When a single Co adatom on a coherently strained Nb bilayer on a substrate of Mo(110) is calculated with r²SCAN+rVV10 (remark: functionals disagree on its spin; the added element's arrangement is assumed), the d_TS(ad–Nb), shortest, lowest-barrier hop is 2.47 Å, the saddle-point height over the outermost atom of the clean surface, lowest-energy hopping path is 1.98 Å, the Bader partial charge at the lowest-barrier hop's transition state is -0.35 e and the magnitude of the Hirshfeld atomic spin population N↑ − N↓ of the adatom at the easiest hop's saddle point is 1.97 μ_B.
We ran r²SCAN+rVV10 on a Rh monomer on Nb(110) and found that its shortest distance to an Nb atom at the most stable adsorption site is 2.44 Å, its perpendicular height over the clean surface's highest atom, in the most favorable site is 1.79 Å, its Bader charge at the lowest-energy site is -0.93 e and its unsigned Hirshfeld spin moment of the adatom in its ground-state adsorption site is 0.00 μ_B.